Calculated properties

Si3C (space group P-4m2) by GGA-PBE → density of states within about 0.4 eV of the Fermi level 0.142 states/eV per atom
Zr₄CN₃ (space group P2/m, no. 10) by r²SCAN → density of states within about 0.4 eV of the Fermi level 0.261 states/eV per atom
Re2C (space group P63/mmc), neutral C interstitial, 24-atom cell by RPBE → density of states within about 0.4 eV of the Fermi level 0.312 states/eV per atom
LiLaSb₂ (space group P4/nmm, no. 129) by GGA-PBEsol (remark: doubtful) → density of states within about 0.4 eV of the Fermi level 0.251 states/eV per atom